With MACE-MPA-0 (machine-learned potential), we obtain for Co3Pt2Pd2Ni (space group P-4m2) a lowest zone-center optical phonon frequency (negative if imaginary) of 90.00 1/cm.

Calculations on SrGaSiH (space group P3m1) (-1.2% biaxial strain parallel to (10-10)) with SOGGA yield a lowest zone-center optical phonon frequency (negative if imaginary) of 140.0 1/cm.